Task: estimate the SevenNet-0 (machine-learned potential) result for orthorhombic SrIn5Pd2 (Immm).
Answer: bulk modulus 50 GPa